Simulation summary

[ωB97M-V/SMD//B3LYP-D4] aqueous cleavage of the Ge-N bond of Ge(OH)3-NHGeH3 (a cluster model of germanium oxynitride) by H2O2 (keeping its O-O bond), 3 additional explicit water molecules, 1 M etchant, associative mechanism (remark: this method missed its lab check; the change with temperature is unreliable): free energy of activation ΔG_act (80 °C, max. rise from reactants or any prior minimum) = 62.9 kJ mol⁻¹, log10 of the pseudo-first-order Eyring rate constant per bond in s⁻¹ at 80 °C and 1 mol/L etchant = 3.6
[harmonic transition-state theory on rev-vdW-DF2] ZnI* → Zn* + I* on Mo(110) (remark: this method missed its lab check on barriers): log₁₀(k_−1/s⁻¹), reverse step, per site with θ = 1 for each reacting adsorbate, T = 300 °C = 10.1